Relaxed structures from a DFT study of the reaction O-W(NtBu)2(NMe2)* + H → O-W(NtBu)2(NMeCH2)* + H2 (hydrogen abstraction by a radical; following O-H* + W(NtBu)2(NMe2)2 → O-W(NtBu)2(NMe2)* + HNMe2; the grafted W is bonded to one O of the surface) on α-cristobalite SiO2(101) with 4.9 single silanols per nm²

They can include metastable forms, forms that only their symmetry keeps from distorting, and reference structures, such as a clean host or a free molecule. Many lattices were held, and may come from another functional. Learned potentials proposed many of the starting structures, and made any amorphous part.

A slab (10 C, 40 H, 3 N, 64 O, 32 Si and 1 W atoms, net moment 1 μB), relaxed in r2SCAN+rVV10 with the first 40 atoms held:
150
Lattice="12.8567 0 0 -2.0524 12.6918 0 0 0 27.5" pbc="T T F"
H 7.08 2.814 6
H 3.353 5.987 6
H -0.375 9.16 6
H 8.755 12.333 6
H 1.73 0.184 6.474
H 10.859 3.357 6.474
H 7.132 6.53 6.474
H 3.405 9.703 6.474
O 5.86 1.102 7.332
O 2.133 4.275 7.332
O 11.262 7.448 7.332
O 7.535 10.621 7.332
Si 6.589 2.542 7.355
Si 2.862 5.715 7.355
Si -0.866 8.888 7.355
Si 8.264 12.061 7.355
Si 2.254 0.294 7.843
O 9.266 0.518 7.774
Si 11.383 3.467 7.843
O 5.539 3.691 7.774
Si 7.656 6.64 7.843
O 1.812 6.864 7.774
Si 3.929 9.813 7.843
O 10.942 10.037 7.774
O 0 2.816 7.898
O 9.129 5.989 7.898
O 5.402 9.162 7.898
O 1.675 12.335 7.898
Si 5.232 0.017 8.345
O 2.383 1.84 8.29
Si 1.505 3.19 8.345
O 11.512 5.013 8.29
Si 10.634 6.363 8.345
O 7.785 8.186 8.29
Si 6.907 9.536 8.345
O 4.058 11.358 8.29
O 7.806 2.577 8.414
O 4.078 5.75 8.414
O 0.351 8.923 8.414
O 9.48 12.096 8.414
Si 10.775 11.239 8.849
Si 9.107 1.72 8.853
O 10.409 2.676 8.866
Si 5.378 4.892 8.856
O 6.682 5.847 8.866
Si 1.65 8.065 8.853
O 2.955 9.018 8.867
O -0.773 12.188 8.869
O 5.245 0.656 9.833
O 1.531 3.83 9.822
O 10.673 7 9.826
O 6.943 10.167 9.827
O 10.521 10.67 10.34
O 8.924 1.151 10.354
O 5.186 4.325 10.359
O 1.452 7.489 10.352
O 0.13 2.106 11.228
O 9.23 5.297 11.212
O 5.504 8.47 11.225
O 1.769 11.641 11.19
Si 4.606 0.37 11.291
Si 0.883 3.542 11.265
Si 10.006 6.719 11.261
Si 6.281 9.894 11.268
O -0.164 4.726 11.613
O 8.975 7.911 11.606
O 5.254 11.086 11.612
O 3.59 1.559 11.697
Si 9.409 1.341 11.889
Si 5.67 4.512 11.895
Si 1.928 7.677 11.888
Si 11.051 10.827 11.859
O -0.336 10.177 11.979
O 10.887 0.733 12.116
O 7.15 3.909 12.12
O 3.407 7.075 12.117
O 9.525 2.903 12.295
O 5.782 6.074 12.302
O 2.034 9.236 12.3
Si 1.187 10.613 12.303
O -1.666 12.377 12.298
O 5.775 0.345 12.407
Si 12.438 1.086 12.373
O 2.049 3.584 12.377
Si 8.694 4.283 12.365
O 11.16 6.729 12.396
Si 4.951 7.455 12.367
O 7.444 9.901 12.394
Si -0.377 5.86 12.75
O 8.361 0.551 12.828
Si 3.355 2.724 12.808
O 4.641 3.712 12.849
O 0.891 6.862 12.83
Si 8.758 9.033 12.754
O 10.034 10.029 12.841
Si 5.065 12.208 12.771
O 1.311 11.357 13.716
O -0.204 1.793 13.828
O 8.909 5.009 13.816
O 5.128 8.176 13.824
H 0.688 1.717 14.204
H 9.812 4.961 14.163
O -0.713 5.149 14.179
H 8.684 7.372 14.244
H 6.033 8.212 14.167
O 8.447 8.306 14.18
H 4.718 10.558 14.228
O 4.937 11.498 14.224
O 2.955 2.14 14.258
H -0.371 4.254 14.305
H 3.529 1.539 14.805
H 5.642 2.572 15.131
H 2.795 7.978 15.091
H 6.757 1.189 15.191
H 10.614 10.861 15.567
W 1.38 11.604 15.61
C 6.202 1.909 15.795
H 1.186 7.71 15.795
H -0.827 9.825 15.807
N 4.277 0.432 16.017
C 2.251 7.805 16.023
C -1.362 10.694 16.195
N -0.499 11.883 16.166
H 6.922 2.516 16.352
H 4.542 9.294 16.363
N 2.007 10.17 16.395
H 2.6 6.861 16.453
C 0.964 0.345 16.564
H 1.553 1.251 16.592
H 12.768 0.341 16.818
C 5.271 1.178 16.769
H 3.921 2.866 16.997
C 2.497 8.96 17.001
H 4.554 12.193 17.029
H -1.682 10.481 17.221
C 3.995 9.097 17.288
C 4.512 2.196 17.629
C 6.08 0.229 17.651
H 4.38 8.171 17.724
H 4.18 9.917 17.985
H 0.658 8.638 18.108
H 6.815 0.788 18.238
H 5.217 2.8 18.207
H 3.839 1.684 18.322
C 1.73 8.727 18.306
H 3.367 12.382 18.336
H 2.072 7.806 18.786
H 1.888 9.561 18.994
H -0.138 12.159 18.981
H 0.171 11.714 19.494

A slab (10 C, 38 H, 3 N, 64 O, 32 Si and 1 W atoms, net moment 1 μB), relaxed in r2SCAN+rVV10 with the first 40 atoms held:
148
Lattice="12.8567 0 0 -2.0524 12.6918 0 0 0 27.5" pbc="T T F"
H 7.08 2.814 6
H 3.353 5.987 6
H -0.375 9.16 6
H 8.755 12.333 6
H 1.73 0.184 6.474
H 10.859 3.357 6.474
H 7.132 6.53 6.474
H 3.405 9.703 6.474
O 5.86 1.102 7.332
O 2.133 4.275 7.332
O 11.262 7.448 7.332
O 7.535 10.621 7.332
Si 6.589 2.542 7.355
Si 2.862 5.715 7.355
Si -0.866 8.888 7.355
Si 8.264 12.061 7.355
Si 2.254 0.295 7.843
O 9.267 0.518 7.773
Si 11.383 3.467 7.843
O 5.539 3.691 7.773
Si 7.656 6.64 7.843
O 1.812 6.864 7.773
Si 3.929 9.813 7.843
O 10.941 10.037 7.773
O 0 2.816 7.898
O 9.129 5.989 7.898
O 5.402 9.162 7.898
O 1.675 12.335 7.898
Si 5.232 0.017 8.345
O 2.383 1.84 8.29
Si 1.505 3.19 8.345
O 11.512 5.013 8.29
Si 10.634 6.363 8.345
O 7.785 8.186 8.29
Si 6.907 9.536 8.345
O 4.058 11.358 8.29
O 7.806 2.577 8.414
O 4.078 5.75 8.414
O 0.351 8.923 8.414
O 9.481 12.096 8.414
Si 10.776 11.239 8.85
Si 9.106 1.72 8.852
O 10.409 2.675 8.866
Si 5.379 4.892 8.854
O 6.682 5.848 8.865
Si 1.651 8.065 8.853
O 2.954 9.019 8.866
O -0.773 12.188 8.868
O 5.245 0.655 9.833
O 1.528 3.821 9.826
O 10.673 7.001 9.825
O 6.941 10.169 9.826
O 10.53 10.673 10.344
O 8.913 1.149 10.35
O 5.196 4.324 10.356
O 1.456 7.486 10.351
O 9.231 5.303 11.215
O 5.49 8.485 11.225
O 1.753 11.658 11.198
Si 4.6 0.382 11.29
O 0.113 2.118 11.252
Si 0.88 3.547 11.272
Si 10.006 6.725 11.261
Si 6.275 9.904 11.266
O -0.159 4.741 11.608
O 8.973 7.918 11.602
O 5.254 11.102 11.608
O 3.594 1.583 11.686
Si 9.403 1.341 11.882
Si 5.677 4.522 11.891
Si 1.93 7.684 11.887
Si 11.05 10.833 11.866
O -0.337 10.186 12.003
O 10.876 0.719 12.096
O 7.153 3.915 12.129
O 3.407 7.078 12.126
O 9.531 2.903 12.284
O 5.792 6.088 12.283
O 2.039 9.246 12.285
Si 1.19 10.622 12.312
O -1.671 12.383 12.311
O 5.767 0.354 12.409
Si 12.419 1.085 12.382
O 2.045 3.59 12.385
Si 8.701 4.284 12.367
O 11.158 6.739 12.397
Si 4.951 7.462 12.368
O 7.437 9.906 12.392
Si -0.376 5.872 12.747
O 8.353 0.564 12.83
Si 3.36 2.739 12.807
O 4.639 3.737 12.844
O 0.889 6.878 12.832
Si 8.752 9.039 12.75
O 10.027 10.035 12.841
Si 5.058 12.219 12.771
O 1.333 11.353 13.731
O -0.261 1.782 13.846
O 8.924 5.001 13.821
O 5.136 8.174 13.827
H 9.831 4.956 14.159
O -0.709 5.153 14.173
H 8.688 7.382 14.248
H 6.044 8.215 14.162
O 8.433 8.311 14.175
H 4.714 10.567 14.23
O 4.93 11.508 14.223
H 0.567 1.605 14.318
O 2.993 2.151 14.261
H -0.359 4.261 14.295
H 3.595 1.569 14.797
H 6.815 1.302 15.096
H 5.676 2.665 15.108
H 2.789 7.994 15.181
H 10.728 11.05 15.421
W 1.436 11.664 15.615
C 6.267 1.994 15.737
H 1.166 7.776 15.866
H -0.807 9.971 15.897
N 4.376 0.476 15.986
C 2.229 7.853 16.109
C -1.345 10.882 16.166
N -0.424 12.028 16.189
H 6.996 2.599 16.285
H 4.543 9.292 16.436
N 2.026 10.23 16.432
C 1.084 0.51 16.596
H 1.712 1.389 16.64
H 2.55 6.911 16.563
C 5.379 1.226 16.721
H 0.048 0.532 16.914
H 4.689 12.254 16.911
H 4.009 2.887 17.021
C 2.486 9.023 17.066
H 11.052 10.742 17.15
C 3.983 9.134 17.362
C 6.228 0.274 17.561
C 4.63 2.216 17.623
H 4.344 8.213 17.828
H 4.182 9.97 18.035
H 6.974 0.833 18.133
H 5.342 2.821 18.19
H 0.631 8.758 18.161
H 3.986 1.681 18.326
H 3.543 12.409 18.258
C 1.702 8.832 18.368
H 2.022 7.916 18.873
H 1.866 9.679 19.039

A slab (10 C, 38 H, 3 N, 64 O, 32 Si and 1 W atoms, net moment 1 μB), relaxed in r2SCAN+rVV10 with the first 40 atoms held:
148
Lattice="12.8567 0 0 -2.0524 12.6918 0 0 0 27.5" pbc="T T F"
H 7.08 2.814 6
H 3.353 5.987 6
H -0.375 9.16 6
H 8.755 12.333 6
H 1.73 0.184 6.474
H 10.859 3.357 6.474
H 7.132 6.53 6.474
H 3.405 9.703 6.474
O 5.86 1.102 7.332
O 2.133 4.275 7.332
O 11.262 7.448 7.332
O 7.535 10.621 7.332
Si 6.589 2.542 7.355
Si 2.862 5.715 7.355
Si -0.866 8.888 7.355
Si 8.264 12.061 7.355
Si 2.254 0.295 7.843
O 9.267 0.518 7.773
Si 11.383 3.467 7.843
O 5.539 3.691 7.773
Si 7.656 6.64 7.843
O 1.812 6.864 7.773
Si 3.929 9.813 7.843
O 10.941 10.037 7.773
O 0 2.816 7.898
O 9.129 5.989 7.898
O 5.402 9.162 7.898
O 1.675 12.335 7.898
Si 5.232 0.017 8.345
O 2.383 1.84 8.29
Si 1.505 3.19 8.345
O 11.512 5.013 8.29
Si 10.634 6.363 8.345
O 7.785 8.186 8.29
Si 6.907 9.536 8.345
O 4.058 11.358 8.29
O 7.806 2.577 8.414
O 4.078 5.75 8.414
O 0.351 8.923 8.414
O 9.481 12.096 8.414
Si 5.379 4.893 8.849
Si 9.106 1.719 8.856
O 10.408 2.675 8.866
O 6.681 5.85 8.865
Si 1.651 8.064 8.852
O 2.953 9.021 8.865
Si 10.78 11.237 8.854
O -0.775 12.195 8.865
O 5.232 0.684 9.812
O 1.519 3.823 9.827
O 10.662 7.002 9.825
O 6.913 10.193 9.821
O 5.197 4.312 10.344
O 1.466 7.465 10.342
O 10.584 10.654 10.348
O 8.92 1.15 10.361
O 9.209 5.332 11.239
O 5.455 8.532 11.222
O 1.72 11.727 11.215
Si 4.553 0.455 11.256
O 0.054 2.175 11.266
Si 0.847 3.589 11.271
Si 9.986 6.755 11.261
Si 6.247 9.945 11.265
O 3.553 1.671 11.611
O -0.168 4.809 11.588
O 8.958 7.959 11.583
O 5.222 11.137 11.636
Si 9.388 1.352 11.901
Si 5.667 4.547 11.874
Si 1.935 7.708 11.874
Si 11.073 10.857 11.881
O 7.134 3.931 12.146
O 3.404 7.093 12.147
O -0.311 10.249 12.116
O 10.858 0.745 12.162
O 5.8 6.118 12.222
O 2.061 9.278 12.2
O 9.499 2.917 12.29
O -1.679 12.424 12.257
O 5.744 0.491 12.353
Si 12.411 1.115 12.396
O 1.997 3.626 12.404
Si 8.681 4.304 12.384
O 11.137 6.786 12.399
Si 4.952 7.483 12.358
O 7.419 9.954 12.383
Si 1.24 10.664 12.354
Si -0.388 5.929 12.739
Si 8.737 9.082 12.731
Si 4.977 12.296 12.741
O 8.333 0.559 12.843
Si 3.335 2.788 12.775
O 4.606 3.796 12.83
O 0.876 6.935 12.83
O 10.018 10.066 12.832
O 8.911 5.007 13.841
O 5.204 8.155 13.824
O 1.544 11.322 13.774
O -0.203 1.771 13.869
H 6.127 8.14 14.122
O 8.383 8.346 14.145
H 0.688 1.655 14.234
O 3.027 2.132 14.213
H 9.821 4.967 14.171
O -0.727 5.204 14.161
O 4.577 11.623 14.185
H -0.315 4.347 14.327
H 8.713 7.445 14.261
H 4.885 10.729 14.38
H 6.183 2.725 14.602
H 3.735 1.641 14.72
H 7.384 1.531 15.131
C 6.701 2.313 15.471
W 2.284 11.768 15.526
H -0.614 10.177 15.659
N 4.859 0.767 15.823
H 3.517 7.92 15.848
H 7.294 3.112 15.926
H 5.536 9.402 16.05
H 4.277 3.373 16.203
H 2.21 1.201 16.435
N 3.079 10.491 16.437
N 0.492 11.823 16.377
C 5.701 1.747 16.485
C 1.795 0.221 16.616
C -0.165 10.532 16.594
C 3.289 8.124 16.897
H 0.569 9.797 16.924
H 0.803 0.097 17.037
C 4.808 2.875 17.019
H 2.211 8.018 17.046
C 5.265 9.655 17.078
H 7.072 0.271 17.27
C 3.749 9.536 17.276
H -0.95 10.632 17.349
H 5.604 10.67 17.295
H 5.417 3.621 17.537
H 3.795 7.377 17.516
C 6.451 1.088 17.644
H 4.072 2.479 17.724
H 5.791 8.961 17.741
H 7.093 1.814 18.152
H 5.742 0.678 18.369
C 3.394 9.839 18.737
H 2.312 9.792 18.883
H 3.734 10.841 19.009
H 3.867 9.112 19.405

A slab (10 C, 38 H, 3 N, 64 O, 32 Si and 1 W atoms, net moment 1 μB), relaxed in r2SCAN+rVV10 with the first 40 atoms held:
148
Lattice="12.8567 0 0 -2.0524 12.6918 0 0 0 27.5" pbc="T T F"
H 7.08 2.814 6
H 3.353 5.987 6
H -0.375 9.16 6
H 8.755 12.333 6
H 1.73 0.184 6.474
H 10.859 3.357 6.474
H 7.132 6.53 6.474
H 3.405 9.703 6.474
O 5.86 1.102 7.332
O 2.133 4.275 7.332
O 11.262 7.448 7.332
O 7.535 10.621 7.332
Si 6.589 2.542 7.355
Si 2.862 5.715 7.355
Si -0.866 8.888 7.355
Si 8.264 12.061 7.355
Si 2.254 0.295 7.843
O 9.267 0.518 7.773
Si 11.383 3.467 7.843
O 5.539 3.691 7.773
Si 7.656 6.64 7.843
O 1.812 6.864 7.773
Si 3.929 9.813 7.843
O 10.941 10.037 7.773
O 0 2.816 7.898
O 9.129 5.989 7.898
O 5.402 9.162 7.898
O 1.675 12.335 7.898
Si 5.232 0.017 8.345
O 2.383 1.84 8.29
Si 1.505 3.19 8.345
O 11.512 5.013 8.29
Si 10.634 6.363 8.345
O 7.785 8.186 8.29
Si 6.907 9.536 8.345
O 4.058 11.358 8.29
O 7.806 2.577 8.414
O 4.078 5.75 8.414
O 0.351 8.923 8.414
O 9.481 12.096 8.414
Si 10.775 11.237 8.849
Si 9.109 1.72 8.854
O 10.408 2.679 8.865
Si 5.378 4.892 8.854
O 6.682 5.847 8.865
Si 1.651 8.066 8.854
O 2.955 9.019 8.866
O -0.774 12.188 8.868
O 5.237 0.646 9.836
O 1.526 3.834 9.82
O 10.669 7.001 9.825
O 6.938 10.173 9.824
O 10.519 10.657 10.334
O 8.945 1.15 10.358
O 5.191 4.323 10.357
O 1.457 7.497 10.356
O 0.106 2.128 11.232
O 9.207 5.319 11.217
O 5.475 8.499 11.222
O 1.742 11.666 11.237
Si 4.594 0.386 11.297
Si 0.866 3.561 11.26
Si 9.99 6.737 11.257
Si 6.265 9.916 11.262
O -0.174 4.752 11.601
O 8.963 7.935 11.591
O 5.247 11.12 11.597
O 3.591 1.597 11.679
Si 9.412 1.358 11.898
Si 5.664 4.531 11.893
Si 1.922 7.695 11.896
Si 11.04 10.826 11.856
O -0.35 10.172 11.987
O 7.137 3.922 12.143
O 3.399 7.091 12.138
O 10.886 0.757 12.171
O 9.519 2.924 12.286
O 5.781 6.098 12.276
O 2.027 9.254 12.308
Si 1.163 10.622 12.338
O -1.668 12.383 12.261
O 5.765 0.371 12.413
Si 12.447 1.094 12.379
O 2.027 3.599 12.378
Si 8.684 4.3 12.372
O 11.142 6.747 12.396
Si 4.945 7.475 12.367
O 7.423 9.92 12.391
Si -0.391 5.883 12.743
Si 8.738 9.05 12.746
O 8.351 0.575 12.829
Si 3.345 2.751 12.795
O 4.619 3.752 12.848
O 0.878 6.882 12.831
O 10.013 10.044 12.836
Si 5.056 12.231 12.766
O -0.129 1.774 13.838
O 8.91 5.018 13.824
O 5.147 8.184 13.825
O 1.254 11.338 13.769
H 0.807 1.799 14.102
H 6.061 8.224 14.147
O 2.947 2.148 14.241
H 9.819 4.978 14.157
O -0.727 5.164 14.169
H 8.676 7.385 14.238
O 8.405 8.31 14.16
H 4.726 10.57 14.221
O 4.927 11.514 14.214
H -0.359 4.283 14.307
H 3.548 1.561 14.784
H 6.786 1.354 15.001
H 5.635 2.705 15.04
H 2.826 7.944 15.229
W 1.48 11.641 15.648
C 6.246 2.04 15.655
N 4.374 0.5 15.955
H 1.264 7.783 16.058
H 0.188 0.574 16.233
H 6.982 2.653 16.185
C 2.345 7.855 16.206
H 4.693 9.279 16.274
N 2.183 10.246 16.431
N -0.335 11.829 16.431
H 1.813 1.245 16.496
H -0.775 9.766 16.525
C 5.391 1.263 16.661
H 2.694 6.931 16.678
C 1.132 0.443 16.771
C -1.109 10.766 16.766
H 4.726 12.309 16.813
H 4.018 2.914 16.999
C 2.691 9.066 17.08
C 4.209 9.178 17.248
H 10.801 10.934 17.265
C 6.277 0.324 17.477
C 4.659 2.247 17.582
H 4.598 8.277 17.731
H 0.938 0.492 17.848
H 4.467 10.044 17.86
H 7.034 0.894 18.024
H 5.381 2.855 18.133
H 3.621 12.452 18.195
H 4.037 1.706 18.302
H 0.932 8.881 18.341
C 2.017 8.949 18.452
H 2.372 8.054 18.971
H 2.246 9.824 19.065

A slab (10 C, 38 H, 3 N, 64 O, 32 Si and 1 W atoms, net moment 1 μB), relaxed in r2SCAN+rVV10 with the first 40 atoms held:
148
Lattice="12.8567 0 0 -2.0524 12.6918 0 0 0 27.5" pbc="T T F"
H 7.08 2.814 6
H 3.353 5.987 6
H -0.375 9.16 6
H 8.755 12.333 6
H 1.73 0.184 6.474
H 10.859 3.357 6.474
H 7.132 6.53 6.474
H 3.405 9.703 6.474
O 5.86 1.102 7.332
O 2.133 4.275 7.332
O 11.262 7.448 7.332
O 7.535 10.621 7.332
Si 6.589 2.542 7.355
Si 2.862 5.715 7.355
Si -0.866 8.888 7.355
Si 8.264 12.061 7.355
Si 2.254 0.295 7.843
O 9.267 0.518 7.773
Si 11.383 3.467 7.843
O 5.539 3.691 7.773
Si 7.656 6.64 7.843
O 1.812 6.864 7.773
Si 3.929 9.813 7.843
O 10.941 10.037 7.773
O 0 2.816 7.898
O 9.129 5.989 7.898
O 5.402 9.162 7.898
O 1.675 12.335 7.898
Si 5.232 0.017 8.345
O 2.383 1.84 8.29
Si 1.505 3.19 8.345
O 11.512 5.013 8.29
Si 10.634 6.363 8.345
O 7.785 8.186 8.29
Si 6.907 9.536 8.345
O 4.058 11.358 8.29
O 7.806 2.577 8.414
O 4.078 5.75 8.414
O 0.351 8.923 8.414
O 9.481 12.096 8.414
Si 10.775 11.238 8.849
Si 9.107 1.72 8.853
O 10.409 2.677 8.866
Si 5.378 4.892 8.855
O 6.682 5.847 8.866
Si 1.65 8.065 8.853
O 2.955 9.019 8.867
O -0.773 12.187 8.869
O 5.245 0.657 9.832
O 1.529 3.828 9.823
O 10.674 6.999 9.825
O 6.943 10.168 9.827
O 10.519 10.667 10.338
O 8.927 1.149 10.354
O 5.188 4.323 10.357
O 1.454 7.489 10.351
O 0.128 2.105 11.234
O 9.231 5.296 11.212
O 5.506 8.469 11.224
O 1.769 11.64 11.186
Si 4.605 0.369 11.289
Si 0.883 3.541 11.267
Si 10.006 6.718 11.26
Si 6.282 9.894 11.268
O -0.163 4.725 11.615
O 8.973 7.909 11.604
O 5.254 11.085 11.612
O 3.589 1.559 11.697
Si 9.411 1.34 11.889
Si 5.671 4.51 11.893
Si 1.93 7.678 11.888
Si 11.052 10.823 11.856
O -0.335 10.172 11.969
O 10.888 0.73 12.12
O 7.151 3.907 12.12
O 3.409 7.076 12.118
O 9.528 2.901 12.293
O 5.784 6.072 12.298
O 2.036 9.237 12.298
Si 1.186 10.613 12.3
O -1.664 12.372 12.296
O 5.774 0.344 12.406
Si 12.44 1.081 12.377
O 2.049 3.583 12.378
Si 8.696 4.281 12.365
O 11.16 6.73 12.396
Si 4.953 7.454 12.367
O 7.445 9.903 12.393
Si -0.376 5.862 12.749
O 8.36 0.552 12.827
Si 3.355 2.723 12.809
O 4.641 3.712 12.847
O 0.892 6.863 12.829
Si 8.758 9.032 12.752
O 10.037 10.024 12.839
Si 5.065 12.209 12.77
O 1.303 11.36 13.712
O -0.201 1.781 13.834
O 8.911 5.006 13.816
O 5.135 8.172 13.823
H 0.691 1.709 14.209
H 9.816 4.96 14.161
O -0.713 5.154 14.18
H 8.684 7.371 14.244
H 6.042 8.214 14.16
O 8.441 8.304 14.176
H 4.702 10.568 14.236
O 4.938 11.504 14.225
O 2.957 2.14 14.259
H -0.365 4.263 14.312
H 3.539 1.545 14.807
H 6.715 1.313 15.085
H 2.804 7.95 15.095
H 5.581 2.677 15.179
H 10.678 10.84 15.576
W 1.416 11.608 15.605
C 6.186 1.982 15.767
H 1.207 7.718 15.836
H -0.762 9.813 15.845
N 4.313 0.441 15.998
C 2.278 7.803 16.041
C -1.309 10.679 16.22
N -0.451 11.873 16.204
H 6.931 2.564 16.318
H 4.597 9.261 16.306
N 2.073 10.178 16.374
H 2.622 6.862 16.481
C 1.004 0.329 16.608
H 1.588 1.237 16.647
C 5.321 1.176 16.742
H -0.052 0.319 16.853
H 4.657 12.218 16.857
C 2.56 8.972 16.991
H 3.941 2.812 17.121
C 4.066 9.091 17.245
H -1.646 10.466 17.24
C 6.196 0.209 17.537
C 4.579 2.128 17.688
H 4.446 8.168 17.692
H 4.278 9.922 17.921
H 6.943 0.76 18.116
H 0.742 8.686 18.14
H 3.53 12.312 18.226
H 5.295 2.721 18.264
C 1.817 8.775 18.316
H 3.954 1.562 18.384
H 2.164 7.865 18.814
H 1.99 9.626 18.98

A slab (10 C, 38 H, 3 N, 64 O, 32 Si and 1 W atoms, net moment 1 μB), relaxed in r2SCAN+rVV10 with the first 40 atoms held:
148
Lattice="12.8567 0 0 -2.0524 12.6918 0 0 0 27.5" pbc="T T F"
H 7.08 2.814 6
H 3.353 5.987 6
H -0.375 9.16 6
H 8.755 12.333 6
H 1.73 0.184 6.474
H 10.859 3.357 6.474
H 7.132 6.53 6.474
H 3.405 9.703 6.474
O 5.86 1.102 7.332
O 2.133 4.275 7.332
O 11.262 7.448 7.332
O 7.535 10.621 7.332
Si 6.589 2.542 7.355
Si 2.862 5.715 7.355
Si -0.866 8.888 7.355
Si 8.264 12.061 7.355
Si 2.254 0.294 7.843
O 9.266 0.518 7.774
Si 11.383 3.467 7.843
O 5.539 3.691 7.774
Si 7.656 6.64 7.843
O 1.812 6.864 7.774
Si 3.929 9.813 7.843
O 10.942 10.037 7.774
O 0 2.816 7.898
O 9.129 5.989 7.898
O 5.402 9.162 7.898
O 1.675 12.335 7.898
Si 5.232 0.017 8.345
O 2.383 1.84 8.29
Si 1.505 3.19 8.345
O 11.512 5.013 8.29
Si 10.634 6.363 8.345
O 7.785 8.186 8.29
Si 6.907 9.536 8.345
O 4.058 11.358 8.29
O 7.806 2.577 8.414
O 4.078 5.75 8.414
O 0.351 8.923 8.414
O 9.48 12.096 8.414
Si 10.775 11.238 8.849
Si 9.107 1.72 8.854
O 10.409 2.676 8.866
Si 5.378 4.892 8.855
O 6.682 5.847 8.866
Si 1.651 8.065 8.853
O 2.955 9.019 8.867
O -0.774 12.187 8.869
O 5.246 0.658 9.832
O 1.528 3.826 9.824
O 10.674 7 9.825
O 6.945 10.168 9.826
O 10.518 10.668 10.339
O 8.925 1.15 10.354
O 5.19 4.325 10.358
O 1.454 7.491 10.353
O 0.131 2.104 11.241
O 9.239 5.293 11.213
O 5.509 8.469 11.223
O 1.77 11.641 11.186
Si 4.606 0.37 11.29
Si 0.885 3.541 11.27
Si 10.009 6.718 11.261
Si 6.284 9.893 11.266
O -0.161 4.725 11.618
O 8.972 7.905 11.607
O 5.254 11.084 11.61
O 3.592 1.561 11.698
Si 9.412 1.337 11.889
Si 5.675 4.512 11.894
Si 1.931 7.681 11.889
Si 11.052 10.821 11.857
O -0.334 10.172 11.969
O 10.889 0.727 12.117
O 7.154 3.91 12.12
O 3.411 7.079 12.118
O 9.528 2.898 12.298
O 5.785 6.074 12.301
O 2.036 9.24 12.302
Si 1.186 10.616 12.301
O -1.665 12.37 12.3
O 5.776 0.344 12.406
Si 12.44 1.079 12.381
O 2.053 3.585 12.379
Si 8.7 4.28 12.366
O 11.164 6.733 12.395
Si 4.955 7.456 12.367
O 7.447 9.903 12.392
O 8.363 0.547 12.827
Si 3.359 2.726 12.809
O 4.646 3.714 12.848
Si -0.374 5.864 12.75
O 0.895 6.864 12.83
Si 8.758 9.03 12.753
O 10.038 10.02 12.839
Si 5.065 12.205 12.769
O 1.297 11.367 13.711
O -0.207 1.773 13.842
O 8.915 5.007 13.817
O 5.137 8.178 13.823
H 0.68 1.695 14.227
H 9.82 4.961 14.161
O -0.713 5.159 14.182
H 8.682 7.371 14.246
H 6.043 8.215 14.161
O 8.438 8.304 14.177
H 4.718 10.555 14.228
O 4.936 11.496 14.222
O 2.967 2.145 14.262
H -0.362 4.27 14.318
H 3.557 1.556 14.807
H 6.792 1.257 15.099
H 5.662 2.628 15.115
H 2.779 7.98 15.091
H 10.651 11.012 15.547
W 1.415 11.637 15.602
C 6.25 1.952 15.742
H 1.168 7.748 15.799
H -0.822 9.927 15.755
N 4.343 0.454 15.987
C 2.235 7.824 16.025
C -1.338 10.793 16.176
N -0.442 11.959 16.206
H 6.984 2.55 16.29
H 4.555 9.257 16.352
N 2.041 10.197 16.38
H 2.565 6.877 16.461
C 1.056 0.412 16.672
C 5.358 1.186 16.724
H 1.666 1.303 16.73
H 4.654 12.2 16.896
H 0.01 0.418 16.953
H 4.008 2.859 17.045
C 2.503 8.981 16.994
H -1.674 10.543 17.187
C 4.004 9.087 17.28
C 6.203 0.221 17.553
C 4.623 2.175 17.637
H 4.368 8.158 17.73
H 4.209 9.912 17.963
H 6.958 0.77 18.123
H 0.658 8.703 18.1
H 5.344 2.767 18.208
H 3.976 1.64 18.338
C 1.73 8.774 18.299
H 3.519 12.357 18.252
H 2.054 7.852 18.79
H 1.9 9.612 18.98
